First-principles data

With HISS, we obtain for oxygen vacancy (V_O) in the vicinity of the Al<sub>2</sub>O<sub>3</sub>/Al<sub>0.25</sub>Ga<sub>0.75</sub>N(0001) interface (interface 2, Al<sub>0.25</sub>Ga<sub>0.75</sub>N (000-1) (N face)/amorphous Al<sub>2</sub>O<sub>3</sub>, d = 1.1 Å into the Al<sub>2</sub>O<sub>3</sub>) (remark: one site in one model; shallow levels aren't counted; a nearby site is lower; a lower state of another sort isn't counted; the defect moves or rebonds away from this site; a lower structure may be missing) a stable charge state at the VBM of Al<sub>0.25</sub>Ga<sub>0.75</sub>N of 2 e and a q(E<sub>F</sub> = E<sub>CBM</sub>), Al<sub>0.25</sub>Ga<sub>0.75</sub>N of -1 e. With TASK, we obtain for an unsaturated bond on a Ga atom bonded to three N atoms, close to the interface of SiO<sub>2</sub> on the polar faces of Al<sub>0.25</sub>Ga<sub>0.75</sub>N (depth 0.6 Å in Al<sub>0.25</sub>Ga<sub>0.75</sub>N from interface 1 between metal-polar (0001) Al<sub>0.25</sub>Ga<sub>0.75</sub>N and SiO<sub>2</sub>) (remark: one site in one model; shallow levels aren't counted) a stable charge state at the VBM of Al<sub>0.25</sub>Ga<sub>0.75</sub>N of 1 e and a q(E<sub>F</sub> = E<sub>CBM</sub>), Al<sub>0.25</sub>Ga<sub>0.75</sub>N of -1 e. With TASK, we obtain for an unsaturated bond on a Si atom bonded to three N atoms, close to the interface of Si<sub>3</sub>N<sub>4</sub> on the polar faces of Al<sub>0.25</sub>Ga<sub>0.75</sub>N (interface 2, Al<sub>0.25</sub>Ga<sub>0.75</sub>N (000-1) (N face)/amorphous Si<sub>3</sub>N<sub>4</sub>, d = 5.1 Å into the Si<sub>3</sub>N<sub>4</sub>) (remark: one site in one model; shallow levels aren't counted) a stable charge state at the VBM of Al<sub>0.25</sub>Ga<sub>0.75</sub>N of 1 e and a q(E<sub>F</sub> = E<sub>CBM</sub>), Al<sub>0.25</sub>Ga<sub>0.75</sub>N of -1 e.